First-principles data

compound & symmetry & case & functional & remark & result \\
\hline
Fe$_2$Ge$_2$La & I4/mmm, #139 & -0.8% uniaxial strain along [100] & HSE06 & - & DOS within ~0.2 eV of E$_F$ 0.318 states/eV per atom; total energy per atom referenced to zero strain 0.769 meV atom⁻¹; applied uniaxial stress (σ > 0 for tension) -1.825 GPa \\
CoGeN2 & P63/mmc & - & PET-OMat-S (machine-learned potential) & - & average volume per atom 10.3 Å^3/atom \\
Al$_6$AsP$_4$Sb & P3m1, #156 & - & PET-OMAD-S (machine-learned potential) & - & average volume per atom 22.1 Å^3/atom \\
BiKO$_6$Sc$_2$ & R3, #146 & at 8 GPa & vdW-DF2 & - & average volume per atom 13.6 Å^3/atom \\
La$_3$LuO$_6$ & P3m1, #156 & +3.6% uniaxial strain along [0001] & PET-OMat-S (machine-learned potential) & - & total energy per atom referenced to zero strain 5.569 meV atom⁻¹; applied uniaxial stress (σ > 0 for tension) 3.266 GPa \\
half-Heusler HfIrBi & F-43m & - & LDA & - & E$_f$ -0.61 eV atom⁻¹ \\
HfMo & Fd-3m, #227 & - & PBEsol & - & average volume per atom 17.6 Å^3/atom \\
Ag$_2$Br$_2$Cl$_2$Hg & C2, #5 & +2.25% shear strain between [001] and [010] & MACE-MPA-0 (machine-learned potential) & - & total energy per atom referenced to zero strain 0.305 meV atom⁻¹; shear stress σ$_s$ 0.131 GPa \\
Al$_2$InP$_3$ & I-4m2, #119 & +2% uniaxial strain along [001] & GFN1-xTB (tight binding) & - & total energy per atom referenced to zero strain 1.562 meV atom⁻¹; applied uniaxial stress (σ > 0 for tension) 1.108 GPa \\
AuB$_4$Ba$_2$Ir$_2$Rh & C222, #21 & - & PBEsol & - & DOS within ~0.2 eV of E$_F$ 0.349 states/eV per atom; shear modulus (VRH average) 61.87 GPa; modulus of elasticity (Hill average) 154.3 GPa; Poisson's ratio (Voigt–Reuss–Hill average) 0.247; polycrystalline longitudinal sound velocity 4.368 km s⁻¹; transverse sound velocity v$_t$ of the polycrystalline aggregate 2.531 km s⁻¹ \\
Au$_3$Ti & P4/mmm, #123 & - & PET-OMat-S (machine-learned potential) & - & second-order elastic constant C$_{44}$ 42.46 GPa; Poisson's ratio (Voigt–Reuss–Hill average) 0.395; polycrystalline longitudinal sound velocity 3.428 km s⁻¹; transverse sound velocity v$_t$ of the polycrystalline aggregate 1.429 km s⁻¹; elastic Debye temperature θ$_D$ 185.0 K \\
Cu$_4$La$_3$LuO$_4$ & I4mm, #107 & - & r2SCAN & - & average volume per atom 18.9 Å^3/atom \\
HfS$_3$Se$_5$V$_3$ & P3m1, #156 & - & HLE17 & doubtful & net spin moment 0.09 μB per atom \\
HfAgZn4 & P4/mmm & - & HSE12 & - & DOS within ~0.2 eV of E$_F$ 0.266 states/eV per atom \\
half-Heusler BiNiY & F-43m, #216 & - & HSE06 & - & theoretical minimum direct band gap 1.424 eV \\
Cd$_3$S$_3$Se$_2$Zn$_2$ & R3m, #160 & - & Stillinger-Weber (force field) & - & average volume per atom 24.0 Å^3/atom \\